[LAK on r2SCAN geometries] a-InGaZnO4 at a low density of 5.24 g/cm³, Ga atom (bonded to 5 O; 3.64 Å from the defect) at interstitial H (charge -1; as H on metal; nearest metals Ga at 1.5 Å, Zn at 2.7 Å, Ga at 2.8 Å, Ga at 3.0 Å and In at 3.0 Å) (remark: such values missed their lab check; a learned potential made the glass; usually not the lowest form at this charge): nuclear quadrupole coupling constant C_Q of ⁷¹Ga = -23.3 MHz